r2SCAN meta-GGA predicts that IrPtB2 in P-6m2 has a calculated band gap of 0.00 eV.
When CsLuO2 (phase not stated) is measured, the density is 7.8 g/cm³. HSE06 hybrid DFT gives CsLuO2 in R-3m a calculated least direct gap of 4.11 eV, a density of 7.95 g/cm³ and an energy above competing phases of 15 meV/atom.